Simulation summary

Task: estimate the r2SCAN meta-GGA result for monoclinic TaNb₃Pt₄Si₄ (Pm, No. 6).
Answer: ρ 12.34 g cm⁻³, ⟨d_NN⟩ 2.482 Å, lattice parameter a 6.457 Å, lattice parameter b 3.816 Å, lattice constant c 7.387 Å and cell angle beta (conventional cell) 90.03 °

Task: estimate the r2SCAN+rVV10 result for monoclinic Hf₂ZrSnS₈ (C2/m, No. 12).
Answer: ρ 4.935 g cm⁻³, ⟨d_NN⟩ 2.549 Å, lattice parameter a 12.67 Å, lattice parameter b 7.308 Å, lattice constant c 7.324 Å and cell angle beta (conventional cell) 125.2 °

Task: estimate the DFT (PBEsol) result for orthorhombic Ba₂Co₃O₅ (Immm, No. 71).
Answer: ρ 6.757 g cm⁻³, ⟨d_NN⟩ 2.073 Å, lattice parameter a 3.835 Å, lattice parameter b 3.882 Å, lattice constant c 17.55 Å and mean bond length at the Ba site for 8-fold coordination 2.822 Å

Q: What does r2SCAN meta-GGA give for monoclinic Ag₃PdAu₂Sn₈ (Pm, No. 6)?
A: The ρ is 8.946 g cm⁻³, the ⟨d_NN⟩ is 2.793 Å, the lattice parameter a is 7.765 Å, the lattice parameter b is 4.449 Å, the lattice constant c is 9.864 Å and the cell angle beta (conventional cell) is 105.0 °.

Q: What does HSE06 hybrid DFT give for triclinic InGaAsP (P1, No. 1)?
A: The ρ is 4.733 g cm⁻³, the ⟨d_NN⟩ is 2.447 Å, the lattice parameter a is 7.031 Å, the lattice parameter b is 7.036 Å, the lattice constant c is 12.36 Å and the mean bond length at the P site for 4-fold coordination is 2.476 Å.

Q: What does HSE06 hybrid DFT give for orthorhombic Fe₃RuAl₁₂ (Amm2, No. 38)?
A: The ρ is 3.949 g cm⁻³, the ⟨d_NN⟩ is 2.352 Å, the lattice parameter a is 6.333 Å, the lattice parameter b is 8.859 Å, the lattice constant c is 8.880 Å and the mean bond length at the Fe site for 9-fold coordination is 2.435 Å.

Task: estimate the r2SCAN meta-GGA result for monoclinic Si₈C₂Sn₃Ge₃ (C2, No. 5).
Answer: ρ 4.288 g cm⁻³, ⟨d_NN⟩ 2.195 Å, lattice parameter a 7.635 Å, lattice parameter b 10.80 Å, lattice constant c 7.726 Å and cell angle beta (conventional cell) 90.12 °

Q: What does DFT (PBEsol) give for tetragonal CsFe₂Sb₂ (I4/mmm, No. 139) (remark: doubtful: the cells may differ in a second way, such as a distortion that only some of them made, so their differences needn't come from the stated change)?
A: The ρ is 6.744 g cm⁻³, the ⟨d_NN⟩ is 2.772 Å and the mean bond length at the Sb site for 4-fold coordination is 2.575 Å.

Q: What does r2SCAN meta-GGA give for YRu4As12 (Im-3)?
A: The ρ is 7.473 g cm⁻³, the ⟨d_NN⟩ is 2.493 Å, the lattice parameter a is 8.521 Å and the mean bond length at the As site for 4-fold coordination is 2.502 Å.

Q: What does DFT (PBEsol) give for Fe5CoRh2 (I4/mmm)?
A: The ρ is 9.297 g cm⁻³, the ⟨d_NN⟩ is 2.508 Å, the lattice parameter a is 5.783 Å, the lattice constant c is 5.810 Å, the mean bond length at the Rh site for 8-fold coordination is 2.508 Å and the mean bond length at the Co site for 8-fold coordination is 2.508 Å.

Q: What does r2SCAN meta-GGA give for tetragonal Cu₂NiAl₃ (P4/mmm, No. 123)?
A: The ρ is 5.925 g cm⁻³ and the ⟨d_NN⟩ is 2.512 Å.

Q: What does r2SCAN meta-GGA give for Ca4Au6In2AlGa7 (I-42m)?
A: The ρ is 8.356 g cm⁻³, the ⟨d_NN⟩ is 2.715 Å, the lattice parameter a is 6.074 Å, the lattice constant c is 22.48 Å, the mean bond length at the Ga site for 4-fold coordination is 2.637 Å and the mean bond length at the Al site for 4-fold coordination is 2.573 Å.

Task: estimate the HSE06 hybrid DFT result for tetragonal Lu₂NbVO₈ (I4̄m2, No. 119).
Answer: ρ 6.366 g cm⁻³, ⟨d_NN⟩ 1.847 Å, lattice parameter a 7.110 Å, lattice constant c 6.417 Å, mean bond length at the V site for 4-fold coordination 1.701 Å and mean bond length at the Nb site for 4-fold coordination 1.828 Å

Task: estimate the r2SCAN meta-GGA result for orthorhombic Zr₃PAs (Cmcm, No. 63).
Answer: ρ 6.225 g cm⁻³, ⟨d_NN⟩ 2.601 Å, lattice parameter a 3.626 Å, lattice parameter b 12.27 Å, lattice constant c 9.103 Å and mean bond length at the Zr site for 4-fold coordination 2.672 Å

Task: estimate the r2SCAN meta-GGA result for cubic ordered PtSe₀.₂₅S₀.₇₅ (Pm3̄m, No. 221).
Answer: ρ 12.08 g cm⁻³, ⟨d_NN⟩ 2.541 Å, lattice parameter a 5.083 Å, mean bond length at the S site for 6-fold coordination 2.541 Å and mean bond length at the Se site for 6-fold coordination 2.541 Å

Q: What does r2SCAN meta-GGA give for TiRu2NiAlSi (I4mm)?
A: The ρ is 7.807 g cm⁻³, the ⟨d_NN⟩ is 2.538 Å, the lattice parameter a is 4.252 Å, the lattice constant c is 17.12 Å, the mean bond length at the Al site for 14-fold coordination is 2.725 Å and the mean bond length at the Si site for 14-fold coordination is 2.728 Å.

Task: estimate the HSE06 hybrid DFT result for monoclinic Pb₆STeSe₄ (Cm, No. 8).
Answer: ρ 8.011 g cm⁻³, ⟨d_NN⟩ 3.046 Å, lattice parameter a 22.76 Å, lattice parameter b 4.378 Å, lattice constant c 7.582 Å and cell angle beta (conventional cell) 109.4 °

Task: estimate the HSE06 hybrid DFT result for monoclinic Ca₂Cd₂P₃ (C2/m, No. 12).
Answer: ρ 4.206 g cm⁻³, ⟨d_NN⟩ 2.636 Å, lattice parameter a 15.65 Å, lattice parameter b 4.255 Å, lattice constant c 11.70 Å and cell angle beta (conventional cell) 126.2 °

Q: What does r2SCAN+D3(BJ) give for Cd2HgO3 (Cc)?
A: The ρ is 9.449 g cm⁻³, the ⟨d_NN⟩ is 2.161 Å, the lattice parameter a is 5.999 Å, the lattice parameter b is 10.03 Å, the lattice constant c is 6.009 Å and the cell angle beta (conventional cell) is 113.1 °.

Task: estimate the HSE06 hybrid DFT result for monoclinic CdHgZn₈Se₆Te₄ (C2, No. 5).
Answer: ρ 5.699 g cm⁻³, ⟨d_NN⟩ 2.543 Å, lattice parameter a 5.954 Å, lattice parameter b 29.93 Å, lattice constant c 5.953 Å and cell angle beta (conventional cell) 90.25 °

Task: estimate the r2SCAN meta-GGA result for orthorhombic In₄Ga₄Al₄P₁₁N (Fmm2, No. 42).
Answer: ρ 3.964 g cm⁻³, ⟨d_NN⟩ 2.318 Å, lattice parameter a 7.785 Å, lattice parameter b 7.811 Å, lattice constant c 33.09 Å and mean bond length at the N site for 4-fold coordination 2.041 Å

Task: estimate the HSE06 hybrid DFT result for tetragonal Ba₂SrLu₂O₅Te (I4/mmm, No. 139).
Answer: ρ 6.984 g cm⁻³, ⟨d_NN⟩ 2.453 Å, lattice parameter a 6.148 Å, lattice constant c 23.14 Å, mean bond length at the Sr site for 4-fold coordination 2.568 Å and mean bond length at the Ba site for 4-fold coordination 2.903 Å

Q: What does r2SCAN meta-GGA give for tetragonal Cs₂IrCl₄IBr (I4mm, No. 107)?
A: The ρ is 4.582 g cm⁻³, the ⟨d_NN⟩ is 2.694 Å, the lattice parameter a is 7.802 Å, the lattice constant c is 9.605 Å, the mean nearest-neighbor distance d_NN(Br) is 2.493 Å and the mean nearest-neighbor distance d_NN(I) is 2.637 Å.

Task: estimate the r2SCAN meta-GGA result for monoclinic Rb₂SrZn₂SeS₃ (Cm, No. 8).
Answer: ρ 3.809 g cm⁻³, ⟨d_NN⟩ 2.638 Å, lattice parameter a 16.00 Å, lattice parameter b 4.111 Å, lattice constant c 8.010 Å and cell angle beta (conventional cell) 110.9 °